According to r²SCAN, Ru3Pt2Ni (010) (Cm, #8) (4.1 Å film) has a density of states within about 0.2 eV of the Fermi energy of 0.885 states/eV per atom, an electron spin polarization in an energy window around E_F of -7.51 % and a maximum site-projected spin moment of 1.282 μB.
At the GGA-PBEsol level, the (11-20) surface of HfZr2TiN4 (P-6m2) (7.7 Å film) shows a density of states within about 0.2 eV of the Fermi energy of 0.558 states/eV per atom.
According to r²SCAN, the (110) surface of Fe2CoPtB2 (Fmm2) (3.7 Å film) has a density of states within about 0.2 eV of the Fermi energy of 0.537 states/eV per atom, an electron spin polarization in an energy window around E_F of -40.42 % and a maximum site-projected spin moment of 3.074 μB.
At the HSE level, AgAuPdSn (F-43m, #216) shows a density of states within about 0.2 eV of the Fermi energy of 0.278 states/eV per atom and a Fermi-surface average of v_F of 12.14 10⁵ m/s.
According to GGA-PBEsol, the (10-10) surface of Y3PdAl3Si2 (P-62m) (17.8 Å film) has a density of states within about 0.2 eV of the Fermi energy of 0.369 states/eV per atom.
According to r²SCAN, Ta2MoCrN4 (P-6m2) has a density of states within about 0.2 eV of the Fermi energy of 0.434 states/eV per atom.
At the r²SCAN level, CaZnPb (P63mc, #186) shows a density of states within about 0.2 eV of the Fermi energy of 0.098 states/eV per atom.
At the r²SCAN level, Sc3Pd2Cu (10-10) (P-3m1, #164) (11.9 Å film) shows a density of states within about 0.2 eV of the Fermi energy of 0.704 states/eV per atom.
At the optB88-vdW level, ZrNbCAs (P-3m1, #164) shows a density of states within about 0.2 eV of the Fermi energy of 0.196 states/eV per atom.
According to r²SCAN, Ba5Mg (C2/m, #12) has a density of states within about 0.2 eV of the Fermi energy of 1.453 states/eV per atom.
At the MVS level, tetragonal Cr2B shows a density of states within about 0.2 eV of the Fermi energy of 0.854 states/eV per atom.
At the HSE level, Ca2Ag (110) (Pnma, #62) (5.3 Å film) (remark: doubtful) shows a density of states within about 0.2 eV of the Fermi energy of 0.577 states/eV per atom.
At the GGA-PBEsol level, Zr2Cu (110) (I4/mmm, #139) (9.0 Å film) shows a density of states within about 0.2 eV of the Fermi energy of 1.269 states/eV per atom.
At the HLE17 level, Ag3Cu2Al2 (11-20) (R3m, #160) (7.0 Å film) shows a density of states within about 0.2 eV of the Fermi energy of 0.312 states/eV per atom.
At the GGA-PBEsol level, Co2Ni3 (I4/mmm) shows a density of states within about 0.2 eV of the Fermi energy of 1.022 states/eV per atom, an electron spin polarization in an energy window around E_F of -69.52 %, a VRH shear modulus G of 122.7 GPa, an E_VRH of 313.9 GPa, an elastic tensor component C11 of 449.6 GPa and an elastic tensor component C12 of 86.79 GPa. Experimentally, Co0.4Ni0.6 (alloy, Fm-3m) has a Young's modulus of 199.07 GPa (film, electrodeposited).
At the v2-sregTM level, Cr3CN (110) (Cmcm, #63) (5.3 Å film) shows a density of states within about 0.2 eV of the Fermi energy of 0.904 states/eV per atom.